First-principles data

Formula & System & Theory & Remark & Result \\
\hline
amorphous InGaZnO4 & O atom (bonded to 3 In and 1 Zn; 2.82 Å from the defect) at an O vacancy holding one H (charge -1; as H on metal; the missing O was bonded to 1 In and 2 Zn; nearest metals Zn at 1.9 Å, In at 2.2 Å, Zn at 2.4 Å, Ga at 3.0 Å and Zn at 3.5 Å) & LAK on r2SCAN geometries & such values missed their lab check; a learned potential made the glass; metals trap two of the electrons, and in HSE06 such forms are almost never as stable as charge +1 & ¹⁷O quadrupole coupling constant (C_Q) 2.84 MHz \\
amorphous In-Ga-Zn oxide (In:Ga:Zn = 1:1:2) & O atom (bonded to 2 In and 2 Zn; 3.82 Å from the defect) at interstitial H (charge +1; as a hydroxyl; nearest metals Zn at 2.5 Å, Zn at 2.6 Å, Zn at 2.6 Å, Zn at 2.9 Å and Zn at 3.0 Å) & DFT-r2SCAN & such values missed their lab check; a learned potential made the glass; includes a lasting rearrangement of the glass & ¹⁷O quadrupole coupling constant (C_Q) 1.68 MHz; quadrupole asymmetry parameter η 0.59 \\
amorphous Ga$_2$O$_3$ & O atom (bonded to 4 Ga; 2.96 Å from the defect) at an O vacancy holding one H (charge -1; as H on metal; the missing O was bonded to 3 Ga; nearest metals Ga at 1.6 Å, Ga at 1.6 Å, Ga at 2.1 Å, Ga at 3.3 Å and Ga at 3.4 Å) & LAK on r2SCAN geometries & such values missed their lab check; a learned potential made the glass; metals trap two of the electrons, and in HSE06 such forms are almost never as stable as charge +1 & ¹⁷O quadrupole coupling constant (C_Q) 1.20 MHz \\